Calculated properties

rev-vdW-DF2 predicts that the TS geometry for migration of atomic oxygen into the Ti5Si3(0001) surface terminated by both Si and Ti (oxygen coverage 2.1 nm⁻², connecting the most favorable sites on the surface and at most 2.15 Å beneath it) has a Δr_max (host atoms) of 0.63 Å and a host-lattice strain energy of 0.84 eV.
rev-vdW-DF2 gives fluorine interstitial in the subsurface region of ScSi(010) (Sc-terminated) (axes c < a < b, the most weakly bound atom of an adsorbed layer of 5.2 F atoms/nm² (3 per cell), with the others left on the surface, most stable site 2.15 to 4.3 Å deep) a magnitude of the largest host-atom displacement from all F in the simulation cell of 0.40 Å and a host-lattice strain energy per cell due to all F atoms of 1.35 eV.